DFT results

Sc$_{2}$InAlN$_{4}$ (space group Pmmm, #47); AM05; calculated smallest direct gap: 0.809 eV
ordered Mg$_{0.6}$Cd$_{0.4}$O (space group Immm, #71), (001) in-plane biaxial strain of +3%; PBEsol; longest distance from Cd to its first shell of neighbours: 2.387 Å; strain normal to the (001) plane: -2.025 %
CsAgO (space group I4/mmm, #139), (001) in-plane biaxial strain of +1%; PBE; calculated smallest direct gap: 1.407 eV
PbBi2Te4, sheet; HSE06@PBE; calculated smallest direct gap: 1.524 eV
OsAgS$_{3}$ (space group R3c, #161), (0001) in-plane biaxial strain of -2%; SevenNet-l3i5 (machine-learned potential); volume: 18 Å³ per atom
ordered In$_{0.5}$Al$_{0.5}$Bi (space group Pmmm, #47); PBE; volume: 29 Å³ per atom
Ga$_{3}$PSb$_{2}$ (space group C222$_{1}$, #20); MACE-MPA-0 (machine-learned potential); energy of formation: -0.2 eV per atom
OsAl2 (space group I4/mmm), +1.6% biaxial strain in the (001) plane, other dimensions held; PET-OMAD-S (machine-learned potential); energy relative to the unstrained cell: 9.125 meV/atom; mean in-plane stress, positive in tension: 6.388 GPa